Pd5Pt (Cmmm) was studied in HSE06 hybrid DFT, where its formation energy equals 0.0 eV per atom. SiAsH (R3m) (on the lattice of SiPH) was studied in rev-vdW-DF2, where its calculated smallest direct gap equals 2.763 eV. Within PBEsol+DMFT, RbMoSeO6 (P312) (+3% uniaxial strain along [11-20]) is found to have a largest lasting moment of a d shell in the paramagnet of 0.198 μB, a largest instantaneous moment of a d shell of 1.582 μB and a mass enhancement of the quasiparticles of 1.210. Mg4Pt2InAl (P-6m2) was studied in DFT (PBEsol) (remark: without LO-TO splitting), where its highest zone-center phonon frequency equals 309 cm⁻¹.